Calculated properties

Co5Cu3 (Pmm2)
functional: PET-OMat-S (machine-learned potential)
lowest zone-center optical phonon frequency (negative if imaginary): 80.61 cm^-1